Computed values

Task: estimate the DD-PBE0 result for one extra H2O molecule (intact or dissociated into two OH groups) in low-density a-InGaZnO4 (5.24 g/cm³) (mean over sites beside voids, Fermi level at the conduction band minimum, against water vapour) (remark: a learned potential made the glass; not checked against measurements, and a related check on crystals missed; without dispersion).
Answer: formation energy (charge 0, as two hydroxyls) -1.08 eV and formation energy (charge 0, as a whole molecule) -0.77 eV

Task: estimate the HSE06 result for interstitial F in amorphous In-Ga-Zn oxide (In:Ga:Zn = 10:1:1) (at a site where it rests at charge -1 as a fluoride ion, with F bonded to Zn at 1.98 Å, In at 2.22 Å, In at 2.54 Å, Fermi level at the conduction band minimum, against ½F2) (remark: a learned potential made the glass; not checked against measurements; one site in one model).
Answer: defect formation energy E^f[X^q] for q = -1 -2.98 eV

Task: estimate the r2SCAN+rVV10//rev-vdW-DF2 result for CCOH adsorbed on Ru(10-15) (remark: the same calculation in rev-vdW-DF2 missed its lab check).
Answer: energy of formation from CH4(g), H2O(g) and H2(g) 2.04 eV

Q: What does rev-vdW-DF2 give for CH2CH2I on Ir(111) (remark: this method missed its lab check)?
A: The energy of formation from CH4(g), HI(g) and H2(g) is 0.41 eV.

Task: estimate the RPBE//rev-vdW-DF2 result for Mo(N(CH3)2)2 adsorbed on Mo(321) (remark: the same calculation in rev-vdW-DF2 missed its lab check).
Answer: E_f (vs. Mo(s), CH4(g), NH3(g), H2(g)) 3.84 eV

Task: estimate the rev-vdW-DF2 result for CHCNH on Rh(111) (remark: this method missed its lab check).
Answer: energy of formation from CH4(g), NH3(g) and H2(g) 2.59 eV

Task: estimate the HISS result for interstitial-type H defect near the boundary of non-crystalline HfO2 on non-crystalline InGaZnO4 (3.7 Å into the amorphous HfO2 from interface 2, bonded to 1 O at charge +1, bonded to 2 Hf at charge -1, Fermi level at the VBM of amorphous InGaZnO4, against H2 molecules) (remark: one site in one model; not checked against measurements).
Answer: E^f (q = +1) -3.87 eV

Task: estimate the HSE06 result for fluorine incorporated in place of oxygen in an amorphous oxide of In, Ga and Zn in the atomic ratio 1:4:1 (at an O site originally bonded to Ga at 1.87 Å, Ga at 2.10 Å, In at 2.18 Å, Fermi level at the conduction band minimum, against ½F2 and ½O2) (remark: a learned potential made the glass; not checked against measurements; one site in one model).
Answer: defect formation energy E^f[X^q] for q = +1 -1.40 eV and defect formation energy E^f[X^q] for q = -1 0.45 eV

Task: estimate the HISS result for interstitial O near the interface of amorphous Al2O3 on amorphous InGa3Zn2O8 (1.2 Å into the amorphous Al2O3 from interface 2, bonded to 1 Ga + 1 O + 1 Zn at charge +2, bonded to 2 Al + 1 Zn at charge -2, Fermi level at the VBM of amorphous InGa3Zn2O8, against O2 molecules) (remark: one site in one model; not converged with the cell's size; not checked against measurements).
Answer: E^f (q = 0) 0.44 eV

Q: What does r2SCAN+rVV10//rev-vdW-DF2 give for SiFN(CH3)2 surface species on a Mo3Si(110) slab with silicon termination (remark: the same calculation in rev-vdW-DF2 missed its lab check)?
A: The formation energy relative to CH4(g), NH3(g), SiH4(g), HF(g) and H2(g) is -0.94 eV.

Q: What does RPBE//rev-vdW-DF2 give for MoH2 on Si-terminated h-MoSi2(10-11) (remark: the same calculation in rev-vdW-DF2 missed its lab check; the surface itself rearranges; an adsorbed atom has sunk below the surface)?
A: The formation energy with respect to solid Mo and gas-phase H2 is 0.58 eV.

Task: estimate the RPBE//rev-vdW-DF2 result for CH3C(O)CHC(CH2)O adsorbed on Cu(111) (remark: the same calculation in rev-vdW-DF2 missed its lab check).
Answer: energy of formation from CH4(g), H2O(g) and H2(g) 8.07 eV

Q: What does rev-vdW-DF2 give for Ti(C2H4)F3 on Al-terminated γ-TiAl(110) (remark: this method missed its lab check)?
A: The E_f (vs. Ti(s), CH4(g), HF(g), H2(g)) is -4.53 eV.

Q: What does rev-vdW-DF2 give for N(CH3)2 on Si-terminated C54 TiSi2(111) with 17.6 preadsorbed Si atoms per nm² (1.36 nm² cell) (remark: this method missed its lab check on clean surfaces; the surface itself rearranges; the layer rearranges into a lower form than its reference; the layer has a lower arrangement that the search missed; the search may have missed a lower arrangement of the layer)?
A: The energy of formation from CH4(g), NH3(g) and H2(g) is 0.61 eV and the adsorption energy penalty vs. the clean surface (positive = weaker binding) is -0.35 eV.

Task: estimate the HISS result for near-interfacial V_O in an amorphous HfO2/InGa3Zn2O8 bilayer, both layers amorphous (0.1 Å into the amorphous HfO2 from interface 2, at a site bonded to 2 Hf + 1 In + 1 Zn, Fermi level at the VBM of amorphous InGa3Zn2O8, against O2 molecules) (remark: one site in one model; not converged with the cell's size; not checked against measurements).
Answer: E^f (q = +1) 0.93 eV